Computed values

Mg2SiGeO6 [#12] was studied in HSE06, where its mixing energy relative to MgSiO3 and MgGeO3 in the Cmcm structure equals 9.583 meV atom⁻¹. Hf_Ta in TaIr4Al5 [#123] (on 1 of 4 sublattice sites) was studied in HSE12s, where its D(E) averaged from about 0.4 eV below to about 0.4 eV above E_F equals 0.169 states/eV per atom. Within r2SCAN, the (101) surface of Sc2ZrGa2 [P4/mbm] (12.3 Å film) (remark: doubtful: the cells may differ in a second way, such as a distortion that only some of them made, so their differences needn't come from the stated change) is found to have a D(E) averaged from about 0.2 eV below to about 0.2 eV above E_F of 0.997 states/eV per atom. In4Ga3P3As4 [Cm] was studied in r2SCAN+rVV10, where its computed width of the largest electronic gap close to E_F equals 0.303 eV and its computed energy separation between the highest filled and lowest empty states equals 0.303 eV. Within v2-sregTM, Al_Ti[0] in TiAl7 [#10] (calculated in a cell of 32 atoms) is found to have a D(E) averaged from about 0.4 eV below to about 0.4 eV above E_F of 0.451 states/eV per atom. Measurements on CaSe (Fm-3m) find a density of 3.8 g/cm³. CaSe [P63/mmc] was studied in HSE06, where its a-axis lattice constant equals 4.096 Å, its lattice constant c equals 7.333 Å, its volumetric mass density equals 3.712 g/cm3, its avg. NN distance r_NN equals 2.992 Å and its average distance between Ca and its 6 nearest neighbours equals 2.992 Å. Within r2SCAN, a (001)-oriented surface of barite-type SrSO4 (t_film = 10.3 Å) is found to have a specific surface energy of 0.5 J/m2. PdAg4Zn5 [#123] was studied in PBEsol, where its lowest q = 0 optical phonon frequency ν_opt (minus sign if imaginary) equals 53.16 cm-1. Within r2SCAN, the (100) surface of HfCo4Ge6 [I-42m] (9.2 Å film) is found to have a D(E) averaged from about 0.2 eV below to about 0.2 eV above E_F of 0.609 states/eV per atom. Si_Ga in GaAl3As2Sb2 [#115] (on 1 of 4 sublattice sites) was studied in r2SCAN+SOC, where its energy of substitution equals 1.7 eV. Fe2Pd3Ni [C2/m] was studied in EAM (force field) (remark: without LO-TO splitting), where its highest-frequency Γ mode without LO–TO splitting equals 248 cm-1. Within PBEsol, Ti substituting for Cr (14-fold site) in Cr [Pm-3n] (1 in 32) is found to have a D(E) averaged from about 0.4 eV below to about 0.4 eV above E_F of 0.806 states/eV per atom.